First-principles data

Formula  Symmetry  Theory  Excess of the least direct gap over the band gap by DD-r2SCANH [eV]
orthorhombic KH₂F₃  Immm  DD-r²SCANH  0.00
orthorhombic RbCN  Pmmn  DD-r²SCANH with spin-orbit coupling  0.27
Ba3Sr2CaO6  Pmm2  DD-r²SCANH with spin-orbit coupling  0.00
LaTiSbO6  P312  DD-r²SCANH with spin-orbit coupling  0.14
InAlTe3  Cc  DD-r²SCANH with spin-orbit coupling  0.12
tetragonal BeV₂O₆  I4̄2d  DD-r²SCANH  0.00
Ga2Se3  R3m  DD-r²SCANH with spin-orbit coupling  0.19
orthorhombic Cs₂SnCl₄  Aea2  DD-r²SCANH with spin-orbit coupling  0.06
tetragonal NbBO₄  I4₁/amd  DD-r²SCANH with spin-orbit coupling  0.03
Zr2N2ICl  R3m  DD-r²SCANH with spin-orbit coupling  1.22
triclinic LiAsP₂O₇  P1  DD-r²SCANH with spin-orbit coupling  0.02
trigonal Tl₂SnP₂S₆  P3̄  DD-r²SCANH with spin-orbit coupling  0.20
CaLu2Se4  I41/amd  DD-r²SCANH with spin-orbit coupling  0.00
rhombohedral CsSi₄(SeH)₃Se₇  R3  DD-r²SCANH with spin-orbit coupling  0.11
triclinic Sb₃AsO₂S₄  P1  DD-r²SCANH with spin-orbit coupling  0.18
monoclinic Zn₂(NH₂)Br₃  Pc  DD-r²SCANH with spin-orbit coupling  0.00
monoclinic Rb₃(NO₂)I₂  C2  DD-r²SCANH with spin-orbit coupling  0.03
antifluorite K₂Te  -  DD-r²SCANH with spin-orbit coupling  0.06
monoclinic La₂AgSBr₅  Cm  DD-r²SCANH with spin-orbit coupling  0.17
cubic K₄Ta₄Si₃O₁₈  P4̄3m  DD-r²SCANH with spin-orbit coupling  0.13
macedonite (PbTiO₃)  -  DD-r²SCANH with spin-orbit coupling  0.65
rhombohedral K₂Al₂As₂O₇  R3̄m  DD-r²SCANH with spin-orbit coupling  0.06
tetragonal KTlCl₂  I4/mmm  DD-r²SCANH with spin-orbit coupling  0.41
monoclinic RbBaScBr₆  P2₁  DD-r²SCANH with spin-orbit coupling  0.00
orthorhombic Ba₂LaGaO₅  Pbcm  DD-r²SCANH with spin-orbit coupling  0.10
RbLiCu2Cl4  I222  DD-r²SCANH with spin-orbit coupling  1.01
orthorhombic CsBiO₂  Pma2  DD-r²SCANH with spin-orbit coupling  0.00
rhombohedral K₄MgCl₆  R3̄c  DD-r²SCANH  0.04
trigonal SnAsBr  P3̄m1  DD-r²SCANH with spin-orbit coupling  0.00
TlAgTe  Pnma  DD-r²SCANH with spin-orbit coupling  0.11
orthorhombic CsWO₂(AsO₄)  Fddd  DD-r²SCANH with spin-orbit coupling  0.03
Tl2(OH)Cl  P21/m  DD-r²SCANH with spin-orbit coupling  0.26